DFT results

Formula	Case	Functional	Remark	Initial-state Ga 1s binding-energy shift (relative to its element's mean in the defect-free film) [eV]	Initial-state Ga 1s binding-energy shift (relative to the same atom without the defect) [eV]
InGaZnO<sub>4</sub> with an amorphous structure	Ga atom (bonded to 6 O; 3.98 Å from the defect) at an O vacancy (charge +2; the missing O was bonded to 3 In and 1 Ga; nearest metals In at 2.1 Å, Ga at 2.3 Å, In at 2.5 Å, In at 3.0 Å and Ga at 3.3 Å)	r2SCAN	not checked against measurements; a learned potential made the glass; includes a lasting rearrangement of the glass; without the cell's charged background, about 0.2 eV higher per unit of positive charge; with the core hole its sign may differ	-0.07	0.38
amorphous Ga2O3	Ga atom (bonded to 5 O; to 4 O without the defect; 2.49 Å from the defect) at interstitial H (charge +1; as a hydroxyl; nearest metals Ga at 2.4 Å, Ga at 2.5 Å, Ga at 2.5 Å, Ga at 2.7 Å and Ga at 2.8 Å)	r2SCAN	not checked against measurements; a learned potential made the glass; without the cell's charged background, about 0.2 eV higher per unit of positive charge; with the core hole its sign may differ	-0.26	-0.16
amorphous indium gallium zinc oxide with an atomic ratio of In:Ga:Zn = 1:4:1	Ga atom (bonded to 6 O; 3.71 Å from the defect) at interstitial H (charge -1; as H on metal; nearest metals Ga at 1.6 Å, Ga at 2.9 Å, Ga at 3.1 Å, In at 3.2 Å and In at 3.2 Å)	r2SCAN	not checked against measurements; a learned potential made the glass; usually not the lowest form at this charge; includes a lasting rearrangement of the glass; without the cell's charged background, about 0.2 eV higher per unit of positive charge; with the core hole its sign may differ	-0.04	-0.07